compound; symmetry; functional; result
Y2Zn; Pnma; r²SCAN; "⟨V_Bader⟩(Y) 20.3 Å^3; ⟨V_Bader⟩(Zn) 37.0 Å^3"
Ba5As3H; P63/mcm; r²SCAN+rVV10; "⟨V_Bader⟩(Ba) 29.1 Å^3; ⟨V_Bader⟩(As) 42.4 Å^3; ⟨V_Bader⟩(H) 15.8 Å^3"
K2CuCl4·2H2O; P42/mnm; r²SCAN+U; "⟨V_Bader⟩(K) 21.1 Å^3; ⟨V_Bader⟩(Cu) 10.4 Å^3; ⟨V_Bader⟩(O) 16.7 Å^3; ⟨V_Bader⟩(H) 1.9 Å^3; ⟨V_Bader⟩(Cl) 31.0 Å^3"
C28H32O4S2; P-1; r²SCAN+rVV10; "⟨V_Bader⟩(C) 9.1 Å^3; ⟨V_Bader⟩(H) 6.9 Å^3; ⟨V_Bader⟩(O) 16.0 Å^3; ⟨V_Bader⟩(S) 24.1 Å^3"
Pt2USi2; C2/m; r²SCAN; "⟨V_Bader⟩(U) 20.2 Å^3; ⟨V_Bader⟩(Pt) 20.5 Å^3; ⟨V_Bader⟩(Si) 13.0 Å^3"
NdSeO3Cl; Pnma; r²SCAN; "⟨V_Bader⟩(Nd) 16.7 Å^3; ⟨V_Bader⟩(Se) 14.6 Å^3; ⟨V_Bader⟩(Cl) 27.9 Å^3; ⟨V_Bader⟩(O) 14.1 Å^3"
WFe4Ge; Imma; r²SCAN; "⟨V_Bader⟩(W) 15.5 Å^3; ⟨V_Bader⟩(Fe) 11.4 Å^3; ⟨V_Bader⟩(Ge) 15.0 Å^3"
NiPrC2; Amm2; r²SCAN; "⟨V_Bader⟩(Pr) 18.7 Å^3; ⟨V_Bader⟩(Ni) 13.2 Å^3; ⟨V_Bader⟩(C) 11.1 Å^3"